## PbBiTe2 (R-3m)
r2SCAN+rVV10 results
spin polarisation of the current, negative for the minority spin: 0.00 %
root-mean-square Fermi velocity: 9.72 10⁵ m/s
lowest plasma frequency of any direction: 4.71 eV
resistivity times mean free path: 12.1 10⁻¹⁶ Ω m²
resistivity times mean free path, along the best axis: 10.1 10⁻¹⁶ Ω m²
resistivity times mean free path, along the worst axis: 20.2 10⁻¹⁶ Ω m²

## Zn3GaAl4 (R-3m)
DFT-r2SCAN results
spin polarisation of the current, negative for the minority spin: 0.00 %
lowest plasma frequency of any direction: 9.97 eV
highest plasma frequency of any direction: 10.50 eV
resistivity times mean free path: 6.8 10⁻¹⁶ Ω m²
resistivity times mean free path, along the best axis: 6.8 10⁻¹⁶ Ω m²
resistivity times mean free path, along the worst axis: 6.8 10⁻¹⁶ Ω m²

## AgAuZn2 (P21)
DFT-r2SCAN results
spin polarisation of the current, negative for the minority spin: 0.00 %
lowest plasma frequency of any direction: 6.72 eV
highest plasma frequency of any direction: 7.41 eV
resistivity times mean free path: 11.4 10⁻¹⁶ Ω m²
resistivity times mean free path, along the best axis: 10.4 10⁻¹⁶ Ω m²
resistivity times mean free path, along the worst axis: 12.3 10⁻¹⁶ Ω m²

## Ag4Au3Zn (P4/mmm)
DFT-r2SCAN results
spin polarisation of the current, negative for the minority spin: 0.00 %
lowest plasma frequency of any direction: 7.46 eV
highest plasma frequency of any direction: 7.63 eV
resistivity times mean free path: 10.9 10⁻¹⁶ Ω m²
resistivity times mean free path, along the best axis: 10.7 10⁻¹⁶ Ω m²
resistivity times mean free path, along the worst axis: 11.0 10⁻¹⁶ Ω m²

## CaGe2 (P-3m1)
DFT-r2SCAN results
spin polarisation of the current, negative for the minority spin: 0.00 %
lowest plasma frequency of any direction: 1.32 eV
highest plasma frequency of any direction: 1.92 eV
resistivity times mean free path: 84.6 10⁻¹⁶ Ω m²
resistivity times mean free path, along the best axis: 69.6 10⁻¹⁶ Ω m²
resistivity times mean free path, along the worst axis: 148.6 10⁻¹⁶ Ω m²

## HfGa2Al (P4/mmm)
DFT-r2SCAN results
spin polarisation of the current, negative for the minority spin: 0.00 %
lowest plasma frequency of any direction: 7.28 eV
highest plasma frequency of any direction: 7.76 eV
resistivity times mean free path: 9.2 10⁻¹⁶ Ω m²
resistivity times mean free path, along the best axis: 8.9 10⁻¹⁶ Ω m²
resistivity times mean free path, along the worst axis: 10.0 10⁻¹⁶ Ω m²

## Na4CdTl3 (P-4m2)
DFT-r2SCAN results
spin polarisation of the current, negative for the minority spin: 0.00 %
lowest plasma frequency of any direction: 3.32 eV
highest plasma frequency of any direction: 3.64 eV
resistivity times mean free path: 29.7 10⁻¹⁶ Ω m²
resistivity times mean free path, along the best axis: 28.2 10⁻¹⁶ Ω m²
resistivity times mean free path, along the worst axis: 33.0 10⁻¹⁶ Ω m²

## W3IrC2 (P-6m2)
DFT-r2SCAN results
spin polarisation of the current, negative for the minority spin: 0.00 %
lowest plasma frequency of any direction: 1.94 eV
highest plasma frequency of any direction: 4.80 eV
resistivity times mean free path: 17.6 10⁻¹⁶ Ω m²
resistivity times mean free path, along the best axis: 13.2 10⁻¹⁶ Ω m²
resistivity times mean free path, along the worst axis: 53.0 10⁻¹⁶ Ω m²

## ThNi2Sn2 (P4/nmm)
r2SCAN+rVV10 results
spin polarisation of the current, negative for the minority spin: 0.00 %
root-mean-square Fermi velocity: 5.52 10⁵ m/s
lowest plasma frequency of any direction: 3.76 eV
resistivity times mean free path: 15.8 10⁻¹⁶ Ω m²
resistivity times mean free path, along the best axis: 13.8 10⁻¹⁶ Ω m²
resistivity times mean free path, along the worst axis: 22.1 10⁻¹⁶ Ω m²

## Ba4Bi2CdZnO12 (R-3m)
r2SCAN+rVV10 results
spin polarisation of the current, negative for the minority spin: 0.00 %
root-mean-square Fermi velocity: 2.59 10⁵ m/s
lowest plasma frequency of any direction: 2.06 eV
resistivity times mean free path: 30.4 10⁻¹⁶ Ω m²
resistivity times mean free path, along the best axis: 28.7 10⁻¹⁶ Ω m²
resistivity times mean free path, along the worst axis: 34.5 10⁻¹⁶ Ω m²

## In5Bi3 (I4/mcm)
r2SCAN+rVV10 results
spin polarisation of the current, negative for the minority spin: 0.00 %
root-mean-square Fermi velocity: 5.89 10⁵ m/s
lowest plasma frequency of any direction: 3.79 eV
resistivity times mean free path: 18.9 10⁻¹⁶ Ω m²
resistivity times mean free path, along the best axis: 18.3 10⁻¹⁶ Ω m²
resistivity times mean free path, along the worst axis: 20.0 10⁻¹⁶ Ω m²

## SnBiSb2 (R-3m)
r2SCAN+rVV10 results
spin polarisation of the current, negative for the minority spin: 0.00 %
root-mean-square Fermi velocity: 13.25 10⁵ m/s
lowest plasma frequency of any direction: 8.27 eV
resistivity times mean free path: 9.6 10⁻¹⁶ Ω m²
resistivity times mean free path, along the best axis: 9.2 10⁻¹⁶ Ω m²
resistivity times mean free path, along the worst axis: 9.9 10⁻¹⁶ Ω m²

## MgReC2 (P63/mmc)
DFT-r2SCAN results
spin polarisation of the current, negative for the minority spin: 0.00 %
lowest plasma frequency of any direction: 3.63 eV
highest plasma frequency of any direction: 4.27 eV
resistivity times mean free path: 11.3 10⁻¹⁶ Ω m²
resistivity times mean free path, along the best axis: 10.1 10⁻¹⁶ Ω m²
resistivity times mean free path, along the worst axis: 14.6 10⁻¹⁶ Ω m²

## NbSe4 (P4/mcc)
DFT-r2SCAN results
spin polarisation of the current, negative for the minority spin: 0.00 %
lowest plasma frequency of any direction: 2.26 eV
highest plasma frequency of any direction: 3.80 eV
resistivity times mean free path: 33.6 10⁻¹⁶ Ω m²
resistivity times mean free path, along the best axis: 17.6 10⁻¹⁶ Ω m²
resistivity times mean free path, along the worst axis: 61.5 10⁻¹⁶ Ω m²

## Ba5Rh2Pd2Ge4H5F (I-4m2)
DFT-r2SCAN results
spin polarisation of the current, negative for the minority spin: 0.00 %
lowest plasma frequency of any direction: 0.04 eV
highest plasma frequency of any direction: 3.21 eV
resistivity times mean free path: 29.4 10⁻¹⁶ Ω m²
resistivity times mean free path, along the best axis: 19.6 10⁻¹⁶ Ω m²
root-mean-square Fermi velocity: 3.66 10⁵ m/s

## Dy6MgSc2HfS14 (P2/m)
r2SCAN+rVV10 results
spin polarisation of the current, negative for the minority spin: 0.00 %
root-mean-square Fermi velocity: 5.78 10⁵ m/s
lowest plasma frequency of any direction: 0.41 eV
resistivity times mean free path: 84.7 10⁻¹⁶ Ω m²
resistivity times mean free path, along the best axis: 29.6 10⁻¹⁶ Ω m²
highest plasma frequency: 3.11 eV

## PtGe2 (Fm-3m)
DFT-r2SCAN results
spin polarisation of the current, negative for the minority spin: 0.00 %
lowest plasma frequency of any direction: 6.27 eV
highest plasma frequency of any direction: 6.27 eV
resistivity times mean free path: 11.4 10⁻¹⁶ Ω m²
resistivity times mean free path, along the best axis: 11.4 10⁻¹⁶ Ω m²
resistivity times mean free path, along the worst axis: 11.4 10⁻¹⁶ Ω m²

## Sr2HfNbO6 (P21/c)
r2SCAN+rVV10 results
spin polarisation of the current, negative for the minority spin: 0.00 %
root-mean-square Fermi velocity: 2.26 10⁵ m/s
lowest plasma frequency of any direction: 1.18 eV
resistivity times mean free path: 56.8 10⁻¹⁶ Ω m²
resistivity times mean free path, along the best axis: 46.4 10⁻¹⁶ Ω m²
resistivity times mean free path, along the worst axis: 83.4 10⁻¹⁶ Ω m²

## KBa3Zr2Nb2O12 (P-4m2)
DFT-r2SCAN results
spin polarisation of the current, negative for the minority spin: 0.00 %
lowest plasma frequency of any direction: 2.51 eV
highest plasma frequency of any direction: 2.55 eV
resistivity times mean free path: 32.6 10⁻¹⁶ Ω m²
resistivity times mean free path, along the best axis: 32.6 10⁻¹⁶ Ω m²
resistivity times mean free path, along the worst axis: 32.6 10⁻¹⁶ Ω m²

## CsCl-type IrAl
DFT-r2SCAN results
spin polarisation of the current, negative for the minority spin: 0.00 %
lowest plasma frequency of any direction: 4.38 eV
highest plasma frequency of any direction: 4.38 eV
resistivity times mean free path: 23.9 10⁻¹⁶ Ω m²
resistivity times mean free path, along the best axis: 23.9 10⁻¹⁶ Ω m²
resistivity times mean free path, along the worst axis: 23.9 10⁻¹⁶ Ω m²

## Y4C2Se (R-3m)
DFT-r2SCAN results
spin polarisation of the current, negative for the minority spin: 0.00 %
lowest plasma frequency of any direction: 0.82 eV
highest plasma frequency of any direction: 2.91 eV
resistivity times mean free path: 30.8 10⁻¹⁶ Ω m²
resistivity times mean free path, along the best axis: 21.3 10⁻¹⁶ Ω m²
resistivity times mean free path, along the worst axis: 292.0 10⁻¹⁶ Ω m²

## Ta7Nb11Te24 (Pm)
DFT-r2SCAN results
spin polarisation of the current, negative for the minority spin: 0.00 %
lowest plasma frequency of any direction: 0.45 eV
highest plasma frequency in r2SCAN: 2.94 eV
resistivity times mean free path: 44.4 10⁻¹⁶ Ω m²
resistivity times mean free path, along the best axis: 15.9 10⁻¹⁶ Ω m²
resistivity times mean free path, along the worst axis: 465.2 10⁻¹⁶ Ω m²

## SnSb5Te4 (I4/mmm)
r2SCAN+rVV10 results
spin polarisation of the current, negative for the minority spin: 0.00 %
root-mean-square Fermi velocity: 10.54 10⁵ m/s
lowest plasma frequency of any direction: 6.25 eV
resistivity times mean free path: 11.3 10⁻¹⁶ Ω m²
resistivity times mean free path, along the best axis: 11.0 10⁻¹⁶ Ω m²
resistivity times mean free path, along the worst axis: 12.2 10⁻¹⁶ Ω m²

## ZnGa3Al3 (R3)
DFT-r2SCAN results
spin polarisation of the current, negative for the minority spin: 0.00 %
lowest plasma frequency of any direction: 10.50 eV
highest plasma frequency of any direction: 10.71 eV
resistivity times mean free path: 6.4 10⁻¹⁶ Ω m²
resistivity times mean free path, along the best axis: 6.4 10⁻¹⁶ Ω m²
resistivity times mean free path, along the worst axis: 6.6 10⁻¹⁶ Ω m²

## ThSn2N (Cmcm)
r2SCAN+rVV10 results
spin polarisation of the current, negative for the minority spin: 0.00 %
root-mean-square Fermi velocity: 7.28 10⁵ m/s
lowest plasma frequency of any direction: 1.35 eV
resistivity times mean free path: 18.2 10⁻¹⁶ Ω m²
resistivity times mean free path, along the best axis: 12.1 10⁻¹⁶ Ω m²
resistivity times mean free path, along the worst axis: 123.5 10⁻¹⁶ Ω m²

## PbBi3 (P-3m1)
r2SCAN+rVV10 results
spin polarisation of the current, negative for the minority spin: 0.00 %
root-mean-square Fermi velocity: 6.57 10⁵ m/s
lowest plasma frequency of any direction: 1.87 eV
resistivity times mean free path: 89.8 10⁻¹⁶ Ω m²
resistivity times mean free path, along the best axis: 84.1 10⁻¹⁶ Ω m²
resistivity times mean free path, along the worst axis: 104.0 10⁻¹⁶ Ω m²

## SrCu4As3 (P4/mmm)
DFT-r2SCAN results
spin polarisation of the current, negative for the minority spin: 0.00 %
lowest plasma frequency of any direction: 3.86 eV
highest plasma frequency of any direction: 3.88 eV
resistivity times mean free path: 19.6 10⁻¹⁶ Ω m²
resistivity times mean free path, along the best axis: 18.8 10⁻¹⁶ Ω m²
resistivity times mean free path, along the worst axis: 20.1 10⁻¹⁶ Ω m²

## VNiH3 (Cmcm)
DFT-r2SCAN results
spin polarisation of the current, negative for the minority spin: 0.00 %
lowest plasma frequency of any direction: 1.59 eV
highest plasma frequency of any direction: 1.91 eV
resistivity times mean free path: 25.9 10⁻¹⁶ Ω m²
resistivity times mean free path, along the best axis: 24.2 10⁻¹⁶ Ω m²
resistivity times mean free path, along the worst axis: 27.4 10⁻¹⁶ Ω m²

## ScTe3 (Cmcm)
r2SCAN+rVV10 results
spin polarisation of the current, negative for the minority spin: 0.00 %
root-mean-square Fermi velocity: 13.71 10⁵ m/s
lowest plasma frequency of any direction: 0.58 eV
resistivity times mean free path: 19.5 10⁻¹⁶ Ω m²
resistivity times mean free path, along the best axis: 12.4 10⁻¹⁶ Ω m²
plasma frequency along a: 7.23 eV

## BiSb2As (P4mm)
r2SCAN+rVV10 results
spin polarisation of the current, negative for the minority spin: 0.00 %
root-mean-square Fermi velocity: 6.98 10⁵ m/s
lowest plasma frequency of any direction: 0.85 eV
resistivity times mean free path: 69.5 10⁻¹⁶ Ω m²
resistivity times mean free path, along the best axis: 49.9 10⁻¹⁶ Ω m²
resistivity times mean free path, along the worst axis: 327.9 10⁻¹⁶ Ω m²

## MgTi3N4 (Cmmm)
DFT-r2SCAN results
spin polarisation of the current, negative for the minority spin: 0.00 %
lowest plasma frequency of any direction: 4.97 eV
highest plasma frequency of any direction: 5.01 eV
resistivity times mean free path: 11.3 10⁻¹⁶ Ω m²
resistivity times mean free path, along the best axis: 11.1 10⁻¹⁶ Ω m²
resistivity times mean free path, along the worst axis: 11.7 10⁻¹⁶ Ω m²

## HfZrN2 (P4/mmm)
DFT-r2SCAN results
spin polarisation of the current, negative for the minority spin: 0.00 %
lowest plasma frequency of any direction: 8.96 eV
highest plasma frequency of any direction: 9.06 eV
resistivity times mean free path: 6.7 10⁻¹⁶ Ω m²
resistivity times mean free path, along the best axis: 6.6 10⁻¹⁶ Ω m²
resistivity times mean free path, along the worst axis: 6.7 10⁻¹⁶ Ω m²